Within r2SCAN+rVV10, BeRb₄As₂ in R3̄m is found to have an effective mass of holes in the a–b plane of 2.4 m_0 and a hole effective mass along the c axis of 3.9 m_0.
Within DFT-r2SCAN, Li2GeSiS4 in Pmn21 is found to have a hole mass along the a-axis of 0.17 m_0, a hole effective mass along b of 1.4 m_0 and a hole effective mass along the c axis of 12 m_0.
Al₂BaTe₄ in P4/nbm was studied in r2SCAN+rVV10, where its effective mass of holes in the a–b plane equals 0.86 m_0 and its hole effective mass along the c axis equals 0.73 m_0.
Within r2SCAN+rVV10, CsTlAg2I4 in I222 is found to have a hole effective mass along b of 0.59 m_0, a hole mass along the a-axis of 0.71 m_0 and a hole effective mass along the c axis of 1.9 m_0.
Within r2SCAN+rVV10, CuAg₂RbSe₂ in Pnnm is found to have a hole effective mass along the c axis of 0.29 m_0, a hole mass along the a-axis of 2.5 m_0 and a hole effective mass along b of 2.6 m_0.
Within r2SCAN+U, MnCa₃O₄ in C2/m is found to have a hole effective mass along b of 3.7 m_0, a hole effective mass at 14 degrees from the direction perpendicular to the bc plane of 17 m_0 and a hole effective mass at 14° from the c axis of 37 m_0.
HgAcRbO₃ in P2₁/m was studied in DFT-r2SCAN, where its hole effective mass at 2° from the c axis equals 1.9 m_0, its hole effective mass along b equals 3.1 m_0 and its hole effective mass at 2 degrees from the direction perpendicular to the bc plane equals 12 m_0.
Au₂F₅ in C2/c was studied in DFT-r2SCAN, where its hole effective mass at 19° from the c axis equals 1.6 m_0, its hole effective mass at 19 degrees from the direction perpendicular to the bc plane equals 5.5 m_0 and its hole effective mass along b equals 7.2 m_0.
Within DFT-r2SCAN, Ce₂N₂S in P3̄m1 is found to have an effective mass of holes in the a–b plane of 0.96 m_0.
Pu₂ScCaO₈ in Pmmn was studied in DFT-r2SCAN, where its hole mass along the a-axis equals 2.7 m_0.
C₂₀H₁₁NO₂ in C2/c was studied in r2SCAN+rVV10, where its hole effective mass along b equals 1.8 m_0, its m*_h (2° off [101]) equals 3.0 m_0 and its m*_h (6° off [101̄]) equals 3.9 m_0.
Ge3N4 in P31c was studied in DFT-r2SCAN, where its effective mass of holes in the a–b plane equals 45 m_0 and its hole effective mass along the c axis equals 0.51 m_0.
CrMnYO₆ in P3̄1c was studied in r2SCAN+U, where its effective mass of holes in the a–b plane equals 12 m_0 and its hole effective mass along the c axis equals 2.3 m_0.
Cs2NiPd3F12 in C2/m was studied in r2SCAN+U, where its hole effective mass along b equals 0.97 m_0 and its m*_h (5° off [101̄]) equals 23 m_0.
Sn₂TeS₃ in C2/m was studied in r2SCAN+rVV10, where its hole effective mass along b equals 0.31 m_0, its m*_h (6° off [101̄]) equals 0.83 m_0 and its m*_h (18° off [101]) equals 4.3 m_0.
V₄Ti₂O₉ in P3̄c1 was studied in r2SCAN+U, where its effective mass of holes in the a–b plane equals 5.4 m_0 and its hole effective mass along the c axis equals 2.1 m_0.